Calculated properties

Calculations on KCr3(SO4)2(OH)6 (#166) with r2SCAN+U yield a computed E_gap of 2.80 eV. Calculations on CaPb2IrO6 (P21/c) with r²SCAN yield a computed E_gap of 0.00 eV. Calculations on CrO2 (#60) (element: Li) with derived from the filling of voids (a learned potential's choice of filling) yield an interstitial lithium storage capacity of 295 mAh/g. Calculations on ZrTcSi (#189) with r²SCAN yield a ΔH_f of -0.95 eV atom⁻¹.